First-principles data

In2Ga2AlN5 [Cm] was studied in PBEsol, where its Voigt–Reuss–Hill shear modulus equals 80.75 GPa, its E_Hill equals 208.5 GPa, its Poisson's ratio from the Hill-averaged bulk and shear moduli equals 0.291 and its empirically predicted hardness HV equals 12.19 GPa.